* CdGeBi4P2 in P-6m2, hexagonal, under 3 GPa pressure: GGA-PBEsol lattice constant a 3.924 Å, lattice constant c 14.73 Å, crystal density 9.157 g/cm^3, mean nearest-neighbor separation 2.870 Å, average distance from the Bi site to its first coordination shell 2.862 Å
* K4Sb3Br3 in Cm, monoclinic: PET-OMAD-S (machine-learned potential) (remark: without LO-TO splitting) highest optical phonon frequency at Γ 201 cm⁻¹